Calculated properties

When the 60 Zn atoms in amorphous In-Zn oxide (In:Zn = 1:5) (defect-free, quenched sample 3) is calculated with HSE06 on r2SCAN geometries (remark: such values missed their lab check; a learned potential made the glass), the mean abs(C_Q) of Zn-67 over all sites is 20.9 MHz, the average absolute ⁶⁷Zn NQCC (C_Q) across the 53 sites bonded to 4 O atoms is 20.2 MHz and the average absolute ⁶⁷Zn NQCC (C_Q) across the 6 sites bonded to 5 O atoms is 20.9 MHz. When the 12 Zn atoms in amorphous InGaZnO_x (In/Ga/Zn molar ratio 3/2/1) (quenched structure 3, no defects) is calculated with HSE06 on r2SCAN geometries (remark: such values missed their lab check; a learned potential made the glass), the mean abs(C_Q) of Zn-67 over all sites is 21.7 MHz, the average absolute ⁶⁷Zn NQCC (C_Q) across the 9 sites bonded to 4 O atoms is 24.2 MHz and the average absolute ⁶⁷Zn NQCC (C_Q) across the 3 sites bonded to 5 O atoms is 14.1 MHz. When the 48 Zn atoms in amorphous Ga-Zn-O with Ga:Zn = 1:2 (quenched structure 4, no defects) is calculated with HSE06 on r2SCAN geometries (remark: such values missed their lab check; a learned potential made the glass), the mean abs(C_Q) of Zn-67 over all sites is 26.4 MHz, the average absolute ⁶⁷Zn NQCC (C_Q) across the 4 sites bonded to 3 O atoms is 52.2 MHz, the average absolute ⁶⁷Zn NQCC (C_Q) across the 36 sites bonded to 4 O atoms is 24.5 MHz and the average absolute ⁶⁷Zn NQCC (C_Q) across the 8 sites bonded to 5 O atoms is 22.1 MHz.